| Crystal | Symmetry | Theory | Remark | E_f [eV atom⁻¹] |
|---|---|---|---|---|
| BaNi2As2 | C2/m | revTPSS | doubtful: it includes the strain energy of another functional's geometry | -0.65 |